DFT results

[HSE] Mo3Ni in Pm-3n, neutral Mo vacancy, 32-atom cell: average DOS within approximately ±0.4 eV of the Fermi level = 0.761 states/eV per atom
[vdW-DF-C09] AuCu2Zn in Pmm2, (110) surface, 8.7 Å film (remark: doubtful: it includes the strain energy of another functional's geometry): surface energy per unit area = 1.7 J/m^2